Simulation summary

the reaction Ru(acac)3* + H* → Ru(acac)2* + Hacac* on Ru(10-15) (Hacac: acetylacetone (enol), acac: acetylacetonate) was studied in r2SCAN+rVV10//rev-vdW-DF2 (remark: this method puts whole depositions too far uphill), where its energy of reaction with all species adsorbed separately equals -1.00 eV.
Within optB88-vdW//rev-vdW-DF2, the reaction H2O* → OH* + H* on Mo(110) precovered with 15.2 O per nm² (1.12 nm² cell) (remark: not checked against measurements; the surface itself rearranges) is found to have an energy of reaction with all species adsorbed separately of 0.91 eV.